r²SCAN+rVV10 predicts that the reaction O-[C3H9Si]* + MoO2Cl2 → O-MoOCl2(O[C3H9Si])* at a full inhibitor layer of (dimethylamino)trimethylsilane (bound by SiMe3(NMe2) + H* → SiC3H9* + C2H7N; 3.1 per nm²), less one molecule per cell, on hydroxylated monoclinic HfO2(-111), with 2.3 terminal OH and 2.3 bridging OH per nm² (1.31 nm² cell) (remark: the reference layer relaxed to a lower form) has a reacting Si-O distance at the transition state (shorter of two) of 1.81 Å, a reacting Si-O distance at the transition state (longer of two) of 2.19 Å and a reacting Mo-O distance at the transition state of 1.99 Å. r²SCAN+rVV10 predicts that the reaction O-[C3H9Si]* + Ni(dmap)2 → O-Ni(dmap)* + [C3H9Si]dmap (Ni(dmap)2 = bis(1-dimethylamino-2-propoxo)nickel) at a full inhibitor layer of (dimethylamino)trimethylsilane (bound by SiMe3(NMe2) + H* → SiC3H9* + C2H7N; 0.7 per nm²) on methylated amorphous SiO2 (a model of SiOCH), with 2.8 Si-CH3 and 1.4 OH per nm² (1.45 nm² cell) (remark: an unconfirmed saddle; one patch of a glass that a learned potential made; the slab may have a lower form) has a reacting Si-O distance at the transition state (shorter of two) of 1.78 Å, a reacting Si-O distance at the transition state (longer of two) of 2.22 Å, a reacting Ni-O distance at the transition state (shorter of two) of 1.94 Å, a reacting Ni-O distance at the transition state (longer of two) of 2.82 Å and a reacting Ni-N distance at the transition state of 1.96 Å. r²SCAN+rVV10 predicts that the reaction O-[C3H9Si]* + MoO2Cl2 → O-MoOCl2(O[C3H9Si])* at a full inhibitor layer of (dimethylamino)trimethylsilane (bound by SiMe3(NMe2) + H* → SiC3H9* + C2H7N; 2.8 per nm²) on hydroxylated w-ZnO(0001) with 5.6 bridging OH nm⁻² (simulation cell cross-section 1.44 nm²) (remark: other bonds change too; the polar slab has an unscreened field) has a reacting Si-O distance at the transition state (shorter of two) of 1.89 Å, a reacting Si-O distance at the transition state (longer of two) of 2.11 Å and a reacting Mo-O distance at the transition state of 1.82 Å.